DFT results

With r2SCAN+rVV10, we obtain for the B3AsP2(11-21) surface [P3m1] (remark: may be polar) a surface energy of 1.99 J/m^2.
With r2SCAN+rVV10, we obtain for CsIr2P2 [I4/mmm] a shear elastic modulus of 51 GPa and an E-modulus of 125 GPa.
Calculations on the (02-21) surface of In9Sn7OTe15 [R3m] with r2SCAN yield a H2O adsorption energy ΔE_ads in the molecular state from r2SCAN of -0.38 eV.
With r2SCAN, we obtain for the ZrCuH(110) surface [P4/nmm] a surface energy of 1.86 J/m^2.
With r2SCAN, Reuss's bound at 300 K, we obtain for Zr15WO9N16 [R3] a B_R (300 K, r2SCAN) of 189.3 GPa.
With r2SCAN, we obtain for Ba2Rh2Al [Immm] an E_f of -0.44 eV per atom.
Calculations on ordered Hf0.5Zr0.5NiGe [P-4m2] with HSE06 yield a calculated E_g of 0.77 eV.
With r2SCAN+rVV10, we obtain for the Sb3Te2S2(10-1) surface [C2/m] a surface energy of 0.14 J/m^2.
With r2SCAN+rVV10, we obtain for the ZrTaOs2(111) surface [Fm-3m] a surface energy of 2.74 J/m^2.
With r2SCAN, we obtain for Ti3Pt7Au4 [Cmmm] an average volume per atom of 15.8 Å3/atom.
Calculations on Tl2Cd2GaTa3O14 [C2/m] with r2SCAN+rVV10 yield a shear elastic modulus of 75 GPa and an E-modulus of 196 GPa.
Calculations on NaYOs3Si3 [P4/nmm] with r2SCAN yield a Wulff-shape surface energy Σγ_hkl A_hkl/ΣA_hkl of 0.60 J/m^2, an area fraction of the dominant facet family in the Wulff shape of 80 %, an ECS flatness of 7.8, a degree of elongation of the equilibrium particle shape of 1, an ECS sphericity of 0.50 and a formation energy E_f of 5 nm NPs of -0.401 eV per atom.
Calculations on Cu2HgSiTe3S [Cm] with a search for surface states (r2SCAN+rVV10) (remark: a learned potential puts a cut that couldn't be used 0.06 J/m² lower; a narrow gap among heavy atoms, without spin-orbit coupling) yield a calculated intrusion of empty surface bands into the bulk gap of 0.00 eV, a calculated band gap narrowing due to occupied surface states of 0.00 eV and a calculated portion of the bandgap spanned by surface states of 0.00 eV.
Calculations on NaLa2Lu3 [P-3m1] with PBEsol yield a shear elastic modulus of 16 GPa and an E-modulus of 41 GPa.
Calculations on Ti2Os3Si [I4/mmm] with r2SCAN yield a density ρ of 13.83 g/cm3, a decomposition energy (negative if stable) of 6 meV/atom, a cohesive energy of 7.13 eV per atom and a density of states at the Fermi energy of 0.04 per eV per atom.
Calculations on Sc3RuC4 [Immm] with r2SCAN yield an E_f of -0.59 eV per atom.
With r2SCAN, we obtain for the HfCo3B2(30-31) surface [P6/mmm] (no spin) a work function Φ of 4.42 eV.
Calculations on Hf3SiB4 [Pmmm] with r2SCAN yield a density ρ of 10.86 g/cm3, a decomposition energy (negative if stable) of 237 meV/atom, a cohesive energy of 6.84 eV per atom and a density of states at the Fermi energy of 0.37 per eV per atom.
Calculations on CaGd5Y2N8 [I4/mmm] with r2SCAN yield a shear elastic modulus of 101 GPa and an E-modulus of 248 GPa.
With PBEsol, we obtain for NaLi2Sc4W3Mo2Co2 [P4/mmm] (remark: the magnetic order is undecided) a maximum local magnetic moment of 0.43 μ_B, a saturation magnetization of 0.00 T, a modulus of the electron spin polarization P(E_F) of 0.00 % and a FM stabilisation energy against the most favourable competing order of 0.0 meV per magnetic atom.
With LDA, we obtain for the MoBeB(20-23) surface [P63/mmc] a surface energy of 3.12 J/m^2.
Calculations on TlAg2Zn2(AsO4)3 [I41/acd] with r2SCAN yield an average volume per atom of 12.1 Å3/atom.
With r2SCAN, we obtain for the ScFe3Si2(10-11) surface [P6/mmm] a surface energy of 2.30 J/m^2.
With r2SCAN, we obtain for W3TeS5 [Pnma] an average volume per atom of 20.8 Å3/atom.